DFT results

- ordered Al1.75In0.25NP (space group No. 8), +3% biaxial strain in the (010) plane, other dimensions held: PBE (remark: doubtful: the gap is so narrow that the bands may be crossed or inverted) calculated minimum vertical band gap 0.060 eV
- CdGeBr6 (space group R3): PBE0@PBE calculated minimum vertical band gap 3.129 eV
- silver(I) selenide (space group No. 224): PBE0 calculated minimum vertical band gap 3.019 eV; vs experiment: Ag2Se (β, orthorhombic, P212121): band gap 0.15 eV (bulk)
- ordered Ge0.5Si0.5O2 (space group No. 65): revTPSS calculated minimum vertical band gap 2.925 eV
- Co1 Si1 V1 (space group No. 216), +2% biaxial strain in the (001) plane: HSEsol calculated minimum vertical band gap 1.709 eV
- TiWO5 (space group I4mm), on the lattice of SnWO5: PBEsol calculated minimum vertical band gap 0.634 eV
- Ba2 Nb1 O6 Sc1 (space group No. 123), +1.6% biaxial strain in the (001) plane: B3LYP calculated minimum vertical band gap 2.221 eV
- ordered Sn0.25Si0.75C (space group No. 215): GW (G0W0@PBE) calculated minimum vertical band gap 2.500 eV